We ran PBE0-D3(BJ)//ωB97X-D3(BJ) on the reaction WOF₄(AsH₃)(g) + e⁻ → WOF₄(g) + AsH₃⁺(g) + 2e⁻ (remark: not checked against measurements) and found that its thermochemical threshold energy at 0 K is 10.06 eV.